Q: What does SCAN give for In4AlN5 [I-4m2] (remark: doubtful: it includes the strain energy of another functional's geometry)?
A: The formation energy is -0.36 eV per atom.